[r²SCAN] a-InGaZnO4 (low density, 4.75 g/cc), H atom (no metal; nearest O at 2.91 and 3.33 Å; H at 0.747 Å) at an O vacancy holding two H (charge +1; as H2; the missing O was bonded to 1 Ga and 2 Zn; nearest metals Ga at 1.8 Å, Zn at 2.6 Å, Zn at 2.8 Å, In at 3.1 Å and Ga at 3.7 Å) (remark: not checked against measurements; a learned potential made the glass; the structure isn't a minimum in HSE06; this form is never the stable one in HSE06): one-third of the trace of the ¹H hyperfine tensor = 3 MHz, smallest-magnitude principal value of the ¹H hyperfine tensor = 1.4 MHz, middle eigenvalue of the ¹H hyperfine matrix (ordered by magnitude) = 2.0 MHz, largest-magnitude principal value of the ¹H hyperfine tensor = 5.5 MHz